DFT results

TiSiS2 (Pmm2), +1.5% uniaxial strain along [100] by TPSS → electronic density of states at the Fermi level N(E$_F$) 0.186 states/eV per atom, avg. Fermi velocity v$_F$ 4.343 10⁵ m/s
HfCl3 (P-31m) by LDA → electronic density of states at the Fermi level N(E$_F$) 0.643 states/eV per atom
SnNiRe$_2$ (Ama2) by LAK → electronic density of states at the Fermi level N(E$_F$) 0.633 states/eV per atom
GaPdLi$_2$ (F$\bar{4}$3m) by PBE → electronic density of states at the Fermi level N(E$_F$) 0.371 states/eV per atom, avg. Fermi velocity v$_F$ 8.442 10⁵ m/s
ordered Hf$_{0.5}$Zr$_{0.5}$N (P$\bar{6}$m2) by rSCAN (remark: doubtful) → electronic density of states at the Fermi level N(E$_F$) 0.281 states/eV per atom, avg. Fermi velocity v$_F$ 4.607 10⁵ m/s
NbTa$_2$Si$_6$ (C222) by LDA → electronic density of states at the Fermi level N(E$_F$) 0.363 states/eV per atom
NiPt$_5$Ge$_2$Si$_2$ (Cm), -3% biaxial strain in the (001) plane by PBE → electronic density of states at the Fermi level N(E$_F$) 0.316 states/eV per atom
AuCs$_2$SbI$_6$ (P4/mmm) by PBE+D3(BJ) (remark: doubtful) → electronic density of states at the Fermi level N(E$_F$) 0.207 states/eV per atom